First-principles data

With r²SCAN+U, we obtain for the (001) face of SrZnCr(PO4)2 (P-1) (Sr termination above O) a surface energy σ of 0.7 J/m^2.

Calculations on the (10-10) face of NiNb3Se6 (nickel niobium selenide) (P6322) (half a layer of Nb2Se4 termination above NiNb2Se4) with r2SCAN yield a surface energy σ of 1.0 J/m^2.

Calculations on the (101) face of NdRu2P2 (neodymium ruthenium phosphide) (I4/mmm) (P termination above Ru) with r2SCAN yield a surface energy σ of 1.6 J/m^2.

With r2SCAN, we obtain for the (111) face of TiAu2Zn intermetallic (Fm-3m) (half a layer of Zn termination above Au) a surface energy σ of 1.3 J/m^2.

Calculations on the (110) face of Mo3Co2N (molybdenum cobalt nitride) (P4132) (half a layer of Mo2N2 termination above Mo) with r2SCAN yield a surface energy σ of 2.9 J/m^2.

With r2SCAN, we obtain for the (100) surface of B2 ScRh (Pm-3m) (ending in half a plane of Sc over Rh) a surface energy σ of 2.2 J/m^2.

With r2SCAN, we obtain for the (110) face of SnO(SO4) (C2/c) (O termination above OS) a surface energy σ of 0.5 J/m^2.

With r2SCAN, we obtain for the (011) face of La2NCl3 (Ibam) (La termination above Cl) a surface energy σ of 0.5 J/m^2.

With r2SCAN, we obtain for the (40-1) face of AlTaO4 (aluminum tantalum oxide) (C2/m) (2 O termination above Ta) a surface energy σ of 1.0 J/m^2.

With r²SCAN+rVV10, we obtain for the (001) face of SrP15 (strontium phosphide) (P-1) (P termination above 2 P) a surface energy σ of 0.2 J/m^2.

With r2SCAN, we obtain for the (001) face of PtSn4-type IrSn4 (2 Sn termination above Ir) a surface energy σ of 1.0 J/m^2.

Calculations on the (010) surface of AgGaS2 (Pna21) (ending in S over AgGa) with r2SCAN yield a surface energy σ of 0.4 J/m^2.

With r2SCAN, we obtain for the (100) surface of Sr3AlO4F (I4/mcm) (ending in Sr over 2 O) a surface energy σ of 1.1 J/m^2.

Calculations on the (107) face of Ca2Cu6P5 (calcium copper phosphide) (I4/mmm) (Cu termination above CuP) with r2SCAN yield a surface energy σ of 0.6 J/m^2.

With r²SCAN+rVV10, we obtain for the (010) face of ordered SrTe0.75S0.25 (P2/c) (Sr2TeS termination above 2 Sr) a surface energy σ of 0.8 J/m^2.

With r²SCAN+rVV10, we obtain for the (101) face of BaSn2S4 (barium tin sulfide) (Pnma) (half a layer of Sn termination above 2 S) a surface energy σ of 0.3 J/m^2.

With r²SCAN+U, we obtain for the (010) face of heterosite FePO4 (O termination above FePO2) a surface energy σ of 0.4 J/m^2.

Calculations on the (110) face of Nd2US5 (neodymium uranium sulfide) (Pnma) (S termination above 2 S) with r2SCAN yield a surface energy σ of 0.7 J/m^2.

Calculations on the (101) face of Al2MoO6 (aluminum molybdenum oxide) (P42/mnm) (O termination above Al, O, O and Mo) with r2SCAN yield a surface energy σ of 1.1 J/m^2.

With r2SCAN, we obtain for the (011) surface of YCu2 (Imma) (ending in YCu over Cu) a surface energy σ of 1.2 J/m^2.

Calculations on the (0001) face of Gd6MoO12 (gadolinium molybdenum oxide) (R-3) (3 O termination above 3 O and 3 Gd) with r2SCAN yield a surface energy σ of 0.8 J/m^2.

Calculations on the (001) surface of Ca3Pd2P4 (C2/m) (ending in P over Ca) with r2SCAN yield a surface energy σ of 0.9 J/m^2.

Calculations on the (112) face of ScMn2BC (Cmcm) (Mn termination above B) with r2SCAN yield a surface energy σ of 2.0 J/m^2.

With r²SCAN+rVV10, we obtain for the (0001) face of InGeTe2 (R-3m) (half a layer of Ge termination above Te) a surface energy σ of 0.4 J/m^2.

With r2SCAN, we obtain for the (100) face of FeB4 (iron boride) (Pnnm) (half a layer of Fe termination above B) a surface energy σ of 2.2 J/m^2.

With r2SCAN, we obtain for the (201) face of Y4CS2 (Cmmm) (Y termination above Y2CS2) a surface energy σ of 0.8 J/m^2.

With r2SCAN, we obtain for the (011) face of La4Ga2O9 (lanthanum gallium oxide) (P21/c) (2 O (out of 3 O) termination above O, O, 2 Ga, 2 La, O (out of 3 O) and O) a surface energy σ of 1.1 J/m^2.

With r²SCAN+rVV10, we obtain for the (112) face of KPb2Br5 (potassium lead bromide) (I4/mcm) (half a layer of Br termination above half a layer of K2Pb2, Br, half a layer of Br and Pb) a surface energy σ of 0.3 J/m^2.

With r2SCAN, we obtain for the (101) face of Sr5Ag2Zn intermetallic (I4/mcm) (half a layer of Sr termination above Sr and Ag) a surface energy σ of 0.5 J/m^2.

Calculations on the (100) face of Ta2B (tantalum boride) (I4/mcm) (Ta termination above B) with r2SCAN yield a surface energy σ of 4.1 J/m^2.

Calculations on the (01-12) face of MgB9N (R-3m) (4 B termination above 2 B) with r2SCAN yield a surface energy σ of 3.6 J/m^2.

Calculations on the (01-12) face of delafossite AgAlO2 (R-3m) (O termination above AgAl) with r2SCAN yield a surface energy σ of 1.0 J/m^2.